Computed values

Within DFT-LDA, a sheet of VSeTe (remark: doubtful) is found to have a DOS near E_F (about ±0.2 eV) of 0.674 states/eV per atom and a degree of spin polarisation around E_F of -1.15 %. NaSn2As2 (R-3m) was studied in AM05, where its DOS near E_F (about ±0.2 eV) equals 0.314 states/eV per atom. TiMoSe4 (P-6m2) was studied in GFN1-xTB (tight binding) (remark: doubtful: it relaxed to a cell whose proportions differ from the given one's by over 8%), where its DOS near E_F (about ±0.2 eV) equals 0.321 states/eV per atom. Within GGA-PBEsol, PbSi3Ge4 (P3m1, #156) is found to have a DOS near E_F (about ±0.2 eV) of 0.143 states/eV per atom.